Simulation summary

According to PET-OMat-S (machine-learned potential), a neutral sulfur vacancy (site 2 of 6) in MgCd2S3 (Cm, monoclinic) (36-atom supercell, referenced to the pure elements) has a ΔE_f of 2.65 eV.

According to OFR2, a neutral hafnium vacancy (site 1 of 3) in Hf6NbC7 (R-3m, rhombohedral) (42-atom supercell, referenced to the pure elements) (remark: doubtful: it includes the strain energy of another functional's geometry) has a ΔE_f of 8.18 eV.

At the r2SCAN+SOC level, a neutral nickel vacancy (site 3 of 3) in TaNi7 (P-6m2, hexagonal) (24-atom cell, Ta-rich growth conditions) (remark: doubtful: it includes the strain energy of another functional's geometry) shows a ΔE_f of 1.51 eV.

According to r2SCAN+SOC, neutral lithium on the niobium site (site 3 of 3) in LiNb4O6 (Pmmm, orthorhombic) (33-atom supercell, referenced to the pure elements) (remark: doubtful: it includes the strain energy of another functional's geometry) has a ΔE_f of 1.25 eV.

At the GGA-PBEsol level, a neutral palladium vacancy in Hf2MoPd (Fm-3m, cubic) (32-atom supercell, referenced to the pure elements) shows a ΔE_f of 3.20 eV.

At the SevenNet-l3i5 (machine-learned potential) level, a neutral copper vacancy (next to 8 Cu, 2 Pd and 2 Pt) in PtPdCu6 (P4/mmm, tetragonal) (32-atom supercell, referenced to the pure elements) shows a ΔE_f of 1.12 eV.

At the PET-OMAD-S (machine-learned potential) level, a neutral Au vacancy in PtPdAuBi (F-43m) (32-atom cell, from the pure elements) shows a ΔE_f of 0.73 eV.

According to r2SCAN+rVV10, a neutral selenium vacancy in MgCd2ZnSe4 (P-42m, tetragonal) (32-atom supercell, referenced to the pure elements) (remark: doubtful: it includes the strain energy of another functional's geometry) has a ΔE_f of 3.21 eV.

At the r²SCAN level, neutral calcium on the yttrium site in CaYSeS (R3m, rhombohedral) (28-atom supercell, referenced to the pure elements) shows a ΔE_f of -0.42 eV.

At the r²SCAN level, a neutral oxygen vacancy (next to 1 Li and 2 Ti) in LiScTi2O6 (Pmc21, orthorhombic) (40-atom supercell, referenced to the pure elements) shows a ΔE_f of 6.12 eV.

At the MACE-MPA-0 (machine-learned potential) level, a neutral gallium vacancy (site 5 of 5) in Y2PdGa7 (P-4m2, tetragonal) (30-atom supercell, referenced to the pure elements) (remark: doubtful: a label or description may not fit the structure that was computed) shows a ΔE_f of -0.10 eV.

According to GGA-PBEsol, a neutral O vacancy (site 2 of 7) in LiInP2O7 (P21) (44-atom cell, from the pure elements) has a ΔE_f of 4.29 eV.